Relaxed structures from a DFT study of an Al vacancy near the interface of Si3N4 on the polar faces of Al0.25Ga0.75N

They can include metastable forms and reference structures, such as a clean host or a free molecule. Learned potentials proposed many of the starting structures, and made any amorphous part.

A periodic cell (Al19Ga55H21N146Si50, net moment 1 μB), relaxed in r2SCAN:
291
Lattice="11.4786 0 0 -0.4415 11.4701 0 -0.3003 -0.2072 23.7841" pbc="T T T"
H 7.291 10.274 0.014
N 10.207 1.16 0.464
N 0.086 6.587 0.598
N 9.19 4.381 0.688
N 7.002 1.95 0.781
N 3.844 2.656 0.849
N 6.111 4.988 0.76
N 10.576 9.633 0.832
N 4.309 11.028 0.773
N 0.762 3.463 0.86
N 8.312 7.337 0.934
N 5.234 8.002 0.872
N 1.645 0.338 0.952
N 2.127 8.768 0.953
N 7.477 10.386 1
N 3.113 5.647 1.12
Ga 8.752 2.47 1.234
Al 0.414 1.616 1.341
Ga 10.152 7.812 1.342
Al 9.259 10.929 1.306
Ga 6.549 0.244 1.411
Ga 3.372 0.832 1.425
Ga 5.697 3.164 1.382
Ga 10.97 4.825 1.404
Al 0.853 10.112 1.441
Ga 7.839 5.538 1.464
Al 4.794 6.226 1.534
Ga 1.844 6.907 1.528
Ga 6.973 8.591 1.542
Ga 3.919 9.279 1.507
Ga 2.589 3.956 1.67
N 8.795 2.497 3.245
N 9.257 10.929 3.225
N 0.366 1.709 3.257
N 5.623 3.323 3.339
N 11.053 4.808 3.317
N 5.13 6.425 3.301
N 10.126 7.817 3.304
N 0.882 10.006 3.35
N 6.54 0.208 3.361
N 3.494 0.911 3.374
N 7.91 5.498 3.382
N 3.919 9.318 3.433
N 7.003 8.66 3.451
N 1.812 7.023 3.686
Ga 1.688 0.408 3.902
Ga 10.107 1.233 3.932
Ga 6.982 2.019 3.911
Ga 3.828 2.758 3.901
Ga 0.954 3.485 3.88
Ga 9.259 4.249 3.949
Al 6.108 5.072 3.943
Ga 10.552 9.63 3.94
Ga 8.319 7.326 3.962
Al 5.267 8.079 3.99
Ga 7.483 10.452 3.96
Ga 4.367 11.139 4.029
Ga -0.084 6.568 4.053
Al 2.2 8.87 4.08
N 2.519 5.89 4.285
N 2.824 5.979 5.717
N 6.085 5.057 5.839
N 1.681 0.486 5.877
N 10.091 1.246 5.888
N 6.972 1.98 5.886
N 3.855 2.809 5.858
N 0.784 3.571 5.852
N 9.251 4.305 5.901
N 8.309 7.374 5.905
N 5.179 8.18 5.881
N 10.523 9.668 5.891
N 7.418 10.482 5.92
N -0.09 6.585 5.984
N 2.153 8.925 5.956
N 4.363 11.167 5.984
Ga 4.758 6.368 6.4
Al 6.543 0.238 6.524
Ga 3.438 1.001 6.532
Ga 0.379 1.767 6.528
Ga 8.748 2.511 6.502
Ga 5.645 3.281 6.491
Ga 2.537 4.089 6.479
Al 10.973 4.809 6.513
Ga 7.86 5.568 6.479
Al 1.62 7.21 6.525
Ga 10.062 7.902 6.548
Ga 6.967 8.668 6.494
Al 3.894 9.409 6.54
Ga 9.201 10.939 6.544
Ga 0.805 10.198 6.568
N 6.527 0.236 8.428
N 8.743 2.517 8.445
N 2.599 4.047 8.437
N 10.983 4.801 8.408
N 7.811 5.569 8.417
N 4.787 6.335 8.395
N 1.702 7.128 8.389
N 6.931 8.643 8.441
N 3.911 9.359 8.422
N 3.408 1.033 8.5
N 0.408 1.728 8.507
N 5.609 3.299 8.456
N 10.086 7.933 8.485
N 0.827 10.22 8.534
N 9.201 10.934 8.495
Ga 9.183 4.325 9.017
Al 6.079 5.054 9.006
Ga -0.065 6.616 9.028
Ga 8.293 7.374 9.014
Al 5.205 8.104 9.005
Ga 10.078 1.256 9.101
Ga 6.964 2.02 9.077
Al 3.884 2.785 9.077
Ga 0.833 3.538 9.12
Ga 3.007 5.845 9.075
Ga 2.142 8.892 9.119
Ga 7.414 10.426 9.08
Ga 4.299 11.166 9.058
Al 1.706 0.483 9.161
Ga 10.542 9.714 9.201
N 9.182 4.325 10.942
N 6.11 5.02 10.909
N -0.03 6.654 10.947
N 8.331 7.391 10.921
N 5.198 8.094 10.897
N 10.06 1.31 11.046
N 7.025 1.998 11.05
N 3.887 2.786 10.978
N 2.954 5.857 11.021
N 7.419 10.424 11.042
N 4.251 11.069 10.998
N 1.677 0.473 11.085
N 0.812 3.511 11.117
N 2.169 8.823 11.08
N 10.547 9.768 11.217
Ga 10.955 4.878 11.521
Ga 4.772 6.285 11.548
Ga 6.454 0.183 11.584
Al 0.342 1.723 11.647
Al 8.774 2.591 11.57
Ga 5.655 3.247 11.611
Ga 7.844 5.629 11.571
Ga 10.086 7.912 11.604
Ga 6.971 8.606 11.557
Al 3.921 9.281 11.598
Ga 3.465 0.989 11.701
Al 1.658 7.085 11.67
Ga 2.595 4.074 11.776
Ga 9.119 11.039 11.756
Ga 0.935 10.134 11.871
H 0.224 1.524 13.224
H 3.708 1.143 13.277
N 6.089 0.014 13.416
N 8.935 2.948 13.379
N 10.787 5.203 13.447
N 5.001 6.114 13.444
N 6.974 8.285 13.444
N 8.066 5.771 13.489
N 1.389 7.155 13.543
N 9.986 7.817 13.496
N 4.054 8.698 13.549
N 5.571 3.148 13.711
N 2.949 4.279 13.65
N 9.018 0 13.798
N 1.571 9.836 13.814
H 6.546 3.397 13.921
H -0.023 4.534 13.866
Si 9.141 4.568 13.93
H 4.257 9.632 13.945
Si 8.389 7.415 14.004
Si 5.484 7.623 14.039
Si -0.217 6.842 14.116
Si 4.553 4.659 14.205
H 0.441 2.652 14.292
Si 2.38 8.346 14.313
H 9.317 10.973 14.349
Si 5.602 1.348 14.445
Si 6.952 11.185 14.48
Si 8.836 1.725 14.562
N 0.549 3.393 14.999
N 7.257 1.388 15.141
Si 2.171 3.899 15.116
Si 0.892 10.604 15.111
N 1.52 0.806 15.376
N 10.665 10.646 15.533
N 9.201 4.322 15.598
N 3.37 2.737 15.701
N 8.462 7.849 15.713
N 4.656 0.463 15.766
N 10.093 1.837 15.764
N 5.686 7.654 15.75
N 6.587 10.175 15.784
N 4.709 4.834 15.938
N -0.383 6.788 15.869
Si 10.615 3.459 16.026
N 2.805 8.044 16.002
Si -0.106 0.806 16.138
Si 3.02 1.177 16.141
H 9.036 5.112 16.208
N 1.951 5.251 16.245
Si 7.034 8.585 16.295
Si 4.369 7.925 16.747
N 1.282 10.019 16.75
Si 4.541 3.341 16.835
Si 9.804 7.578 16.752
Si 5.268 10.862 16.777
H 6.43 2.066 16.928
Si 0.502 5.748 17.007
Si 3.444 5.39 17.053
Si -0.37 10.195 17.153
N 4.243 9.573 17.383
N 11.075 4.204 17.47
Si 2.506 9.161 17.452
N 5.7 2.364 17.58
H 6.816 6.042 17.707
N 2.595 1.35 17.789
N 10.301 8.909 17.796
N -0.147 0.312 17.861
N 9.405 6.427 17.947
N 6.856 0.116 18.031
N 4.056 6.696 17.951
N 7.087 8.761 18.007
N 3.496 3.999 18.052
H 2.04 0.612 18.196
N 0.614 6.737 18.448
H 8.75 2.132 18.514
Si 7.937 5.984 18.659
Si 7.376 10.354 18.735
Si 2.679 2.726 18.797
Si 10.07 3.877 18.914
Si 5.917 1.272 19.012
N 9.649 2.197 18.986
N 8.364 4.419 19.198
Si 10.577 6.499 19.231
N 2.112 8.839 19.19
Si 10.366 0.675 19.282
N 8.984 10.661 19.362
Si 10.118 9.285 19.502
Si 6.515 8.115 19.577
Si 4.284 6.268 19.677
N 4.986 -0.072 19.811
N 1.309 3.019 19.833
Si 1.615 7.258 19.802
N 10.938 4.966 19.943
N 3.825 2.291 19.977
N 5.434 4.893 20.022
N 2.574 5.851 20.137
N 7.517 6.857 20.113
N 4.905 7.912 20.124
N 6.41 2.467 20.234
N 9.92 7.758 20.181
N 6.65 9.745 20.174
Si 7.124 4.032 20.3
N 2.151 0.309 20.366
Si 1.726 10.053 20.437
Si 1.134 4.643 20.483
N -0.019 9.879 20.454
Si 4.904 3.36 20.619
Si 3.783 0.731 20.657
Si 4.792 9.727 20.655
Si 1.135 1.584 20.913
N 10.996 0.924 20.998
H -0.379 10.692 20.971
Si 8.717 7.37 21.338
N 0.725 7.359 21.441
H 0.175 8.217 21.397
N 3.147 9.862 21.527
Si 7.271 10.09 21.772
N 8.372 0.281 22.004
N 7.372 4.31 22.035
N 0.799 4.813 22.203
N 8.227 8.749 22.178
H 7.567 0.828 22.333
N 4.079 0.923 22.338
N 4.517 3.63 22.277
N 9.577 6.028 22.251
N 5.54 10.137 22.258
Si 9.817 1.242 22.375
N 1.68 2.273 22.404
N 10.133 3.023 22.39
H 5.489 6.119 22.393
Si -0.128 6.228 22.537
Si 8.98 4.391 22.7
Si 5.782 4.732 22.804
Si 4.055 10.803 22.809
Si 3.428 2.396 22.912
Si 0.4 3.331 22.922
H 4.96 7.887 23.639
H 10.23 9.407 23.591
H 7.955 7.277 23.706
H 1.865 8.462 23.716

A periodic cell (Al19Ga55H21N146Si50, charge +1, net moment 4 μB), relaxed in r2SCAN:
291
Lattice="11.4786 0 0 -0.4415 11.4701 0 -0.3003 -0.2072 23.7841" pbc="T T T"
H 7.269 10.34 0.009
N 10.197 1.208 0.469
N 0.033 6.633 0.518
N 9.175 4.409 0.67
N 6.095 5.025 0.73
N 6.992 1.987 0.774
N 3.838 2.728 0.81
N 0.745 3.531 0.823
N 5.242 8.073 0.838
N 2.133 8.921 0.791
N 10.563 9.686 0.808
N 4.306 11.094 0.768
N 8.293 7.373 0.908
N 1.638 0.434 0.95
N 7.468 10.434 0.994
N 3.09 5.822 1.123
Ga 8.743 2.499 1.231
Al 0.394 1.687 1.348
Ga 10.124 7.866 1.319
Al 9.248 10.975 1.301
Ga 6.538 0.286 1.415
Ga 3.368 0.903 1.427
Ga 5.692 3.196 1.379
Ga 10.944 4.878 1.386
Ga 7.837 5.572 1.435
Al 4.846 6.307 1.409
Ga 1.731 7.112 1.355
Al 0.837 10.199 1.394
Ga 2.557 4.044 1.455
Ga 6.983 8.646 1.525
Ga 3.905 9.344 1.472
N 8.789 2.513 3.245
N 5.087 6.413 3.244
N 9.227 10.939 3.221
N 0.34 1.751 3.266
N 5.667 3.316 3.343
N 2.5 3.767 3.327
N 10.953 4.844 3.303
N 1.509 7.323 3.255
N 10.073 7.851 3.282
N 0.854 10.095 3.307
N 6.53 0.211 3.364
N 3.497 0.943 3.376
N 7.836 5.54 3.359
N 6.947 8.636 3.436
N 3.896 9.329 3.4
Ga 1.682 0.465 3.917
Ga 10.082 1.234 3.944
Ga 7.005 2.01 3.93
Ga 10.541 9.653 3.923
Ga 3.955 2.721 4.013
Ga 0.733 3.512 3.998
Ga 9.193 4.277 3.954
Al 6.102 5.033 3.974
Ga -0.096 6.594 4.005
Ga 8.307 7.347 3.969
Al 5.214 8.113 4.013
Al 2.154 8.917 4.01
Ga 7.46 10.445 3.965
Ga 4.356 11.145 4.033
N 1.691 0.466 5.888
N 10.09 1.226 5.893
N 6.984 1.959 5.899
N 3.901 2.74 5.938
N 0.76 3.541 5.932
N 9.252 4.299 5.9
N 6.106 5.037 5.852
N -0.048 6.561 5.939
N 8.323 7.361 5.905
N 5.186 8.133 5.886
N 2.16 8.864 5.895
N 10.532 9.654 5.875
N 7.419 10.458 5.916
N 4.369 11.124 5.981
N 2.986 5.837 6.137
Al 6.547 0.214 6.537
Ga 8.758 2.498 6.521
Ga 2.555 3.995 6.548
Al 10.974 4.804 6.542
Ga 7.875 5.557 6.501
Ga 4.816 6.33 6.528
Al 1.67 7.139 6.51
Ga 10.093 7.883 6.536
Ga 6.974 8.65 6.508
Al 3.893 9.365 6.537
Ga 9.205 10.916 6.548
Ga 3.453 0.95 6.575
Ga 0.372 1.728 6.572
Ga 5.673 3.258 6.552
Ga 0.819 10.158 6.557
N 6.535 0.215 8.436
N 10.989 4.79 8.428
N 7.825 5.551 8.432
N 1.713 7.104 8.394
N 6.942 8.626 8.447
N 3.92 9.327 8.418
N 3.421 0.996 8.53
N 0.413 1.697 8.534
N 8.756 2.501 8.457
N 5.63 3.282 8.499
N 2.605 3.991 8.504
N 4.836 6.317 8.487
N 10.1 7.911 8.473
N 0.843 10.193 8.523
N 9.21 10.913 8.494
Ga 9.195 4.309 9.04
Ga -0.052 6.601 9.043
Ga 8.309 7.359 9.023
Al 5.223 8.094 9.043
Ga 10.083 1.232 9.121
Ga 6.981 1.995 9.104
Al 3.901 2.748 9.121
Al 6.111 5.028 9.065
Ga 3.019 5.812 9.091
Ga 2.153 8.865 9.129
Ga 7.427 10.408 9.092
Ga 4.31 11.132 9.077
Al 1.715 0.453 9.181
Ga 0.832 3.511 9.153
Ga 10.555 9.693 9.2
N 8.342 7.379 10.927
N 5.21 8.087 10.923
N 3.904 2.76 11.013
N 9.192 4.311 10.958
N 6.129 4.998 10.952
N 2.964 5.839 11.036
N -0.019 6.641 10.957
N 7.431 10.41 11.049
N 4.262 11.048 11.012
N 1.685 0.452 11.101
N 10.067 1.294 11.06
N 7.039 1.979 11.069
N 0.815 3.492 11.143
N 2.18 8.806 11.087
N 10.557 9.754 11.212
Ga 10.964 4.865 11.539
Ga 6.465 0.165 11.597
Al 8.786 2.578 11.589
Ga 5.671 3.226 11.644
Ga 7.859 5.619 11.594
Ga 4.782 6.271 11.562
Ga 10.096 7.901 11.61
Ga 6.984 8.596 11.571
Al 3.929 9.268 11.619
Ga 3.474 0.964 11.724
Al 0.349 1.702 11.667
Al 1.67 7.068 11.682
Ga 2.604 4.056 11.79
Ga 9.129 11.024 11.769
Ga 0.942 10.115 11.88
H 0.221 1.5 13.242
H 3.712 1.118 13.299
N 6.095 0.008 13.426
N 8.942 2.945 13.393
N 10.793 5.2 13.46
N 8.074 5.77 13.505
N 5.007 6.11 13.456
N 9.993 7.818 13.5
N 6.981 8.283 13.455
N 1.396 7.149 13.551
N 4.059 8.694 13.561
N 5.579 3.141 13.731
N 2.955 4.275 13.66
N 9.025 -0.006 13.805
N 1.574 9.829 13.816
H 6.552 3.392 13.948
H -0.017 4.534 13.88
Si 9.147 4.565 13.944
Si 8.396 7.415 14.012
Si 5.49 7.618 14.047
H 4.261 9.627 13.958
Si -0.212 6.841 14.12
Si 4.558 4.656 14.215
H 0.444 2.649 14.299
Si 2.384 8.341 14.319
H 9.324 10.969 14.358
Si 5.61 1.342 14.454
Si 6.96 11.18 14.487
Si 8.841 1.72 14.572
N 0.552 3.388 15.006
Si 2.174 3.897 15.121
Si 0.896 10.604 15.109
N 7.263 1.381 15.15
N 1.526 0.806 15.374
N 10.67 10.647 15.533
N 9.203 4.32 15.612
N 3.372 2.739 15.709
N 8.467 7.856 15.718
N 4.66 0.463 15.772
N 10.096 1.836 15.775
N 5.69 7.652 15.758
N 6.589 10.174 15.789
N 4.714 4.837 15.946
N -0.379 6.793 15.872
Si 10.618 3.457 16.033
N 2.807 8.046 16.009
Si -0.099 0.808 16.135
Si 3.024 1.177 16.141
H 9.044 5.114 16.217
N 1.953 5.253 16.246
Si 7.037 8.586 16.296
Si 4.372 7.929 16.748
Si 4.543 3.345 16.839
Si 9.809 7.585 16.751
N 1.286 10.024 16.75
Si 5.27 10.862 16.776
H 6.429 2.068 16.922
Si 0.504 5.752 17.005
Si 3.446 5.395 17.051
Si -0.365 10.198 17.151
Si 2.511 9.167 17.45
N 4.247 9.575 17.388
N 11.079 4.21 17.474
N 5.702 2.367 17.58
H 6.815 6.044 17.689
N 2.593 1.35 17.789
N 10.304 8.915 17.797
N -0.143 0.315 17.863
N 9.404 6.434 17.944
N 6.86 0.119 18.029
N 4.055 6.702 17.953
N 7.087 8.765 18.009
N 3.497 4.006 18.056
H 2.026 0.617 18.187
N 0.612 6.744 18.445
H 8.765 2.139 18.474
Si 7.932 5.992 18.645
Si 7.376 10.358 18.733
Si 2.667 2.733 18.785
Si 10.069 3.885 18.91
Si 5.925 1.273 19.002
N 9.644 2.205 18.983
N 8.362 4.427 19.192
Si 10.571 6.513 19.225
N 2.11 8.85 19.19
Si 10.361 0.682 19.272
N 8.981 10.668 19.365
Si 10.115 9.296 19.498
Si 6.504 8.124 19.569
Si 4.279 6.281 19.669
N 4.981 -0.062 19.806
N 1.294 3.029 19.819
Si 1.612 7.27 19.79
N 10.936 4.979 19.941
N 3.799 2.308 19.982
N 5.432 4.907 20.014
N 2.571 5.861 20.134
N 7.5 6.861 20.1
N 4.896 7.924 20.127
N 6.395 2.476 20.226
N 9.906 7.77 20.175
N 6.641 9.754 20.173
Si 7.114 4.038 20.279
N 2.142 0.318 20.363
Si 1.719 10.064 20.433
Si 1.137 4.657 20.462
N -0.025 9.886 20.459
Si 3.775 0.745 20.639
Si 4.891 3.375 20.593
Si 4.785 9.737 20.652
Si 1.127 1.596 20.899
N 10.988 0.936 20.996
H -0.385 10.7 20.973
Si 8.693 7.376 21.317
N 0.711 7.372 21.417
H 0.173 8.24 21.374
N 3.14 9.877 21.532
Si 7.265 10.093 21.767
N 8.369 0.284 22.011
N 7.355 4.314 22.02
N 0.795 4.838 22.19
N 9.545 6.027 22.209
N 8.209 8.745 22.18
H 7.563 0.831 22.336
N 4.078 0.946 22.32
N 4.499 3.662 22.253
N 5.534 10.148 22.261
Si 9.809 1.257 22.359
N 1.666 2.296 22.39
N 10.112 3.04 22.37
H 5.479 6.145 22.377
Si -0.169 6.245 22.478
Si 8.959 4.405 22.676
Si 5.779 4.75 22.76
Si 4.054 10.833 22.799
Si 3.425 2.415 22.872
Si 0.367 3.351 22.88
H 4.99 7.982 23.607
H 1.915 8.718 23.554
H 10.203 9.452 23.568
H 7.934 7.327 23.68

A periodic cell (Al19Ga55H21N146Si50, charge +2, net moment 5 μB), relaxed in r2SCAN:
291
Lattice="11.4786 0 0 -0.4415 11.4701 0 -0.3003 -0.2072 23.7841" pbc="T T T"
H 7.265 10.333 0.011
N 10.197 1.208 0.467
N 0.034 6.634 0.518
N 9.174 4.41 0.672
N 6.094 5.025 0.733
N 6.99 1.987 0.773
N 3.838 2.729 0.812
N 0.746 3.531 0.824
N 5.242 8.073 0.842
N 2.134 8.922 0.793
N 10.563 9.685 0.81
N 4.304 11.097 0.768
N 1.638 0.434 0.948
N 8.292 7.372 0.911
N 7.467 10.433 0.995
N 3.09 5.822 1.128
Ga 8.742 2.499 1.233
Al 0.394 1.686 1.349
Ga 10.123 7.867 1.321
Al 9.247 10.974 1.301
Ga 6.538 0.286 1.418
Ga 3.366 0.903 1.431
Ga 5.692 3.195 1.384
Ga 10.944 4.877 1.389
Ga 7.837 5.572 1.439
Al 4.845 6.308 1.414
Ga 1.731 7.114 1.358
Al 0.837 10.2 1.395
Ga 2.557 4.044 1.46
Ga 6.982 8.645 1.53
Ga 3.905 9.345 1.474
N 8.788 2.511 3.247
N 5.086 6.41 3.249
N 9.226 10.937 3.222
N 0.34 1.75 3.267
N 5.666 3.313 3.347
N 2.5 3.767 3.332
N 10.952 4.842 3.305
N 1.509 7.321 3.258
N 10.073 7.848 3.284
N 0.854 10.094 3.309
N 6.529 0.209 3.366
N 3.496 0.942 3.379
N 7.835 5.537 3.363
N 6.946 8.633 3.44
N 3.896 9.328 3.403
Ga 1.681 0.462 3.917
Ga 10.082 1.231 3.943
Ga 7.005 2.008 3.931
Ga 10.541 9.65 3.922
Ga 3.954 2.719 4.016
Ga 0.732 3.51 3.999
Ga 9.192 4.274 3.954
Al 6.101 5.029 3.977
Ga -0.096 6.591 4.006
Ga 8.306 7.344 3.97
Al 5.213 8.111 4.014
Al 2.154 8.915 4.011
Ga 7.46 10.442 3.965
Ga 4.356 11.142 4.034
N 1.69 0.462 5.89
N 10.09 1.222 5.894
N 6.984 1.955 5.903
N 3.901 2.735 5.943
N 0.76 3.537 5.936
N 9.251 4.294 5.903
N 6.105 5.032 5.858
N -0.048 6.556 5.943
N 8.323 7.356 5.907
N 5.185 8.127 5.89
N 2.159 8.858 5.898
N 10.531 9.649 5.876
N 7.419 10.454 5.918
N 4.368 11.119 5.985
N 2.986 5.832 6.145
Al 6.546 0.208 6.534
Ga 8.758 2.493 6.518
Ga 2.553 3.988 6.548
Al 10.973 4.799 6.54
Ga 7.875 5.553 6.5
Ga 4.816 6.325 6.528
Al 1.669 7.134 6.51
Ga 10.093 7.878 6.533
Ga 6.974 8.645 6.505
Al 3.892 9.36 6.536
Ga 9.205 10.912 6.544
Ga 3.452 0.944 6.573
Ga 0.371 1.723 6.569
Ga 5.673 3.253 6.551
Ga 0.818 10.153 6.554
N 6.534 0.208 8.438
N 10.988 4.784 8.431
N 7.823 5.545 8.434
N 1.714 7.095 8.4
N 6.94 8.619 8.448
N 3.918 9.32 8.421
N 3.42 0.989 8.534
N 0.412 1.691 8.536
N 8.756 2.494 8.459
N 5.629 3.275 8.505
N 2.604 3.983 8.511
N 4.832 6.309 8.495
N 10.1 7.904 8.473
N 0.842 10.186 8.524
N 9.21 10.907 8.494
Ga 9.192 4.303 9.035
Ga -0.055 6.596 9.039
Ga 8.308 7.353 9.017
Al 5.221 8.087 9.039
Ga 10.082 1.225 9.117
Ga 6.983 1.986 9.095
Al 3.901 2.737 9.113
Ga 0.827 3.503 9.144
Al 6.11 5.022 9.062
Ga 3.018 5.804 9.087
Ga 2.151 8.859 9.123
Ga 7.427 10.4 9.084
Ga 4.31 11.125 9.072
Al 1.713 0.445 9.178
Ga 10.554 9.686 9.191
N 8.34 7.372 10.925
N 5.207 8.077 10.925
N 3.906 2.747 11.019
N 9.19 4.305 10.957
N 6.128 4.992 10.958
N -0.021 6.634 10.958
N 7.432 10.401 11.044
N 4.263 11.037 11.012
N 1.683 0.444 11.104
N 10.068 1.288 11.061
N 7.039 1.97 11.068
N 0.815 3.486 11.149
N 2.964 5.823 11.054
N 2.177 8.794 11.088
N 10.556 9.745 11.208
Ga 10.958 4.86 11.533
Ga 6.468 0.154 11.585
Al 8.786 2.571 11.584
Ga 5.678 3.218 11.623
Ga 7.864 5.615 11.587
Ga 4.786 6.266 11.554
Ga 10.092 7.895 11.603
Ga 6.983 8.59 11.563
Al 3.925 9.259 11.612
Ga 3.473 0.943 11.721
Al 0.347 1.695 11.666
Ga 2.608 4.031 11.745
Al 1.665 7.061 11.678
Ga 9.131 11.015 11.756
Ga 0.935 10.104 11.867
H 0.225 1.525 13.248
H 3.709 1.112 13.296
N 6.112 -0.001 13.419
N 8.932 2.943 13.392
N 10.775 5.2 13.456
N 8.056 5.768 13.507
N 4.987 6.108 13.465
N 9.988 7.813 13.496
N 6.974 8.279 13.451
N 1.404 7.114 13.56
N 4.052 8.687 13.561
N 2.997 4.241 13.699
N 9.039 -0.014 13.8
N 5.595 3.134 13.753
N 1.558 9.803 13.815
H 6.58 3.372 13.935
H -0.039 4.531 13.871
Si 9.132 4.563 13.944
Si 8.39 7.414 14.012
Si 5.484 7.63 14.05
H 4.251 9.622 13.955
Si -0.224 6.835 14.12
Si 4.631 4.651 14.248
H 0.452 2.672 14.296
Si 2.381 8.33 14.325
Si 5.652 1.329 14.444
H 9.341 10.963 14.351
Si 6.978 11.164 14.48
Si 8.854 1.71 14.563
N 0.541 3.414 15.006
Si 0.893 10.596 15.104
N 7.282 1.368 15.151
Si 2.131 3.951 15.174
N 1.534 0.805 15.355
N 10.671 10.654 15.532
N 9.188 4.324 15.614
N 3.327 2.793 15.724
N 8.463 7.859 15.716
N 4.666 0.501 15.754
N 10.105 1.843 15.767
N 5.687 7.653 15.758
N 6.587 10.173 15.787
N -0.384 6.799 15.871
Si 10.602 3.468 16.039
N 4.743 4.845 15.966
N 2.807 8.044 16.014
Si -0.097 0.811 16.131
Si 3.031 1.178 16.107
H 9.028 5.122 16.215
N 1.956 5.292 16.262
Si 7.036 8.587 16.302
N 1.286 10.03 16.745
Si 9.804 7.593 16.754
Si 4.374 7.946 16.752
Si 5.278 10.877 16.775
H 6.446 2.077 16.927
Si 4.573 3.367 16.859
Si 0.489 5.773 17.018
Si 3.457 5.42 17.066
Si -0.364 10.204 17.153
N 4.241 9.597 17.371
N 11.083 4.221 17.471
Si 2.507 9.176 17.454
N 5.71 2.368 17.577
H 6.82 6.048 17.688
N 2.599 1.373 17.757
N 10.302 8.923 17.795
N -0.128 0.326 17.859
N 9.406 6.441 17.947
N 6.859 0.128 18.026
N 3.494 4.008 18.039
N 4.069 6.718 17.959
N 7.083 8.771 18.011
H 1.949 0.673 18.096
N 0.608 6.758 18.45
H 8.755 2.148 18.497
Si 7.933 5.997 18.648
Si 7.377 10.365 18.734
Si 2.67 2.734 18.79
Si 10.07 3.893 18.913
Si 5.924 1.274 19.015
N 9.652 2.213 18.973
N 8.364 4.432 19.192
Si 10.569 6.522 19.236
N 2.114 8.857 19.187
Si 10.366 0.691 19.273
N 8.983 10.68 19.354
Si 10.113 9.304 19.499
Si 6.508 8.132 19.577
Si 4.286 6.294 19.684
N 4.985 -0.062 19.804
N 1.304 3.035 19.816
Si 1.612 7.278 19.795
N 10.941 4.985 19.94
N 3.824 2.304 19.956
N 5.43 4.907 20.003
N 2.574 5.866 20.124
N 7.5 6.864 20.102
N 4.899 7.933 20.133
N 6.404 2.48 20.225
N 9.902 7.78 20.179
N 6.646 9.762 20.174
N 2.145 0.331 20.339
Si 7.121 4.043 20.284
Si 1.72 10.075 20.426
Si 1.139 4.663 20.466
N -0.022 9.894 20.453
Si 3.777 0.744 20.637
Si 4.899 3.376 20.598
Si 4.787 9.744 20.657
Si 1.128 1.599 20.899
N 10.99 0.942 20.991
H -0.383 10.706 20.971
Si 8.693 7.381 21.324
N 0.713 7.375 21.414
H 0.177 8.244 21.375
N 3.138 9.891 21.525
Si 7.265 10.101 21.773
N 8.37 0.291 22.009
N 7.354 4.32 22.021
N 0.798 4.841 22.19
N 9.547 6.03 22.207
N 8.205 8.751 22.181
H 7.566 0.836 22.343
N 4.076 0.953 22.315
N 4.497 3.664 22.25
N 5.533 10.156 22.261
Si 9.809 1.261 22.365
N 1.668 2.3 22.386
N 10.114 3.044 22.368
H 5.475 6.144 22.375
Si -0.168 6.247 22.483
Si 8.96 4.408 22.68
Si 5.778 4.751 22.768
Si 4.052 10.841 22.802
Si 3.424 2.418 22.877
Si 0.367 3.354 22.882
H 4.991 7.98 23.61
H 1.915 8.718 23.556
H 10.204 9.451 23.569
H 7.931 7.323 23.683
